Calculated properties

According to PBEsol, AgSnSb (space group F-43m, no. 216) has a longitudinal acoustic velocity (polycrystalline average) of 3.391 km s⁻¹, a S-wave velocity of the polycrystalline material of 1.377 km s⁻¹ and an elastic Debye temperature θ$_D$ of 157.9 K.
According to HSE12s, YScAg$_2$S$_4$ (space group Cmm2, no. 35) has a longitudinal acoustic velocity (polycrystalline average) of 4.990 km s⁻¹, a S-wave velocity of the polycrystalline material of 2.712 km s⁻¹ and an elastic Debye temperature θ$_D$ of 328.6 K.
At the HSE06 level, Zr$_6$AlGa$_2$N$_3$ (space group C2/m, no. 12) shows a longitudinal acoustic velocity (polycrystalline average) of 6.447 km s⁻¹, a S-wave velocity of the polycrystalline material of 3.697 km s⁻¹ and an elastic Debye temperature θ$_D$ of 484.7 K.
According to PBEsol, Zr$_3$TiPd$_2$ (space group Amm2, no. 38) has a longitudinal acoustic velocity (polycrystalline average) of 5.081 km s⁻¹, a S-wave velocity of the polycrystalline material of 2.534 km s⁻¹ and an elastic Debye temperature θ$_D$ of 320.1 K.
According to HSE06, Y$_2$Ni$_4$Ge$_2$SbAs (space group Amm2, no. 38) has a longitudinal acoustic velocity (polycrystalline average) of 4.963 km s⁻¹, a S-wave velocity of the polycrystalline material of 2.505 km s⁻¹ and an elastic Debye temperature θ$_D$ of 327.3 K.
According to SevenNet-0 (machine-learned potential), MnNi$_7$ (space group Fm-3m, no. 225) has a longitudinal acoustic velocity (polycrystalline average) of 5.890 km s⁻¹, a S-wave velocity of the polycrystalline material of 2.869 km s⁻¹ and an elastic Debye temperature θ$_D$ of 431.7 K.
At the PET-MAD-S 1.6 (machine-learned potential) level, Rb$_2$LiLuF$_6$ (space group Fm-3m, no. 225) shows a longitudinal acoustic velocity (polycrystalline average) of 3.847 km s⁻¹, a S-wave velocity of the polycrystalline material of 2.101 km s⁻¹ and an elastic Debye temperature θ$_D$ of 282.6 K.
According to PET-OMat-S (machine-learned potential), KBaTi$_2$O$_6$ (space group Fm-3m, no. 225) has a longitudinal acoustic velocity (polycrystalline average) of 7.540 km s⁻¹, a S-wave velocity of the polycrystalline material of 4.394 km s⁻¹ and an elastic Debye temperature θ$_D$ of 619.8 K.